Calculated properties

optB88-vdW predicts that Mn at the Ti position (Mn(Ti)) (site 2 of 3) in VTi₃Si₄ (space group No. 47) (16.7% Mn) (remark: doubtful) has a total magnetization of the cell of 1.452 μ_B. HSE06 gives Al at the Sn position (AlSn) (site 3 of 4) in ordered Sn₂Si₀.₅Ge₀.₅N₄ (space group No. 6) (25% Al) (remark: doubtful) a total magnetization of the cell of 1 μ_B.